Compound, Symmetry, System, Functional, Remark, E_f [eV]
CoSi4, P3121, "neutral Co vacancy, 30-atom cell, Si-rich", DFT (LDA), doubtful: it includes the strain energy of another functional's geometry, 2.24